Simulation summary

Within SevenNet-l3i5 (machine-learned potential), the (100) facet of stishovite (silicon dioxide) (P4_2/mnm) (6.4-Å-thick slab) is found to have a surface energy of 1.1 J/m². Experiment gives SiO2 (phase not stated) a mean surface energy of 0.307 J/m² (silica).